Formula; System; Method; Remark; Result
an O vacancy in amorphous Ga-Zn oxide (Ga:Zn = 1:5); 150-atom sample no. 4; HSE06 + transition-state theory with r²SCAN prefactors; "a learned potential made the glass; not checked against measurements"; "log10(D [cm²/s]) (q = +2, T = 100 °C) -20.3; log10(D [cm²/s]) (q = +2, T = 200 °C) -16.1; log10(D [cm²/s]) (q = +2, T = 300 °C) -13.5; log10(D [cm²/s]) (q = +2, T = 400 °C) -11.6"
first transition state in the aqueous cleavage of the Si-Si bond of Si(OH)F-Si on an edge of a ten-atom cage cut from silicon and capped with H, as on a (100) face (a cluster model of silicon) by OH⁻; "3 further explicit waters, etchant at 1 mol/L, associative path; at this point: Si-O forms and H transfer"; ωB97M-V/SMD//B3LYP-D4; -; "Si(central)–Si(leaving) Wiberg index 0.90; IAO atomic charge at the Si centre 1.17 e; IAO charge on the leaving Si -0.03 e; WBI(Si–O, forming) 0.21"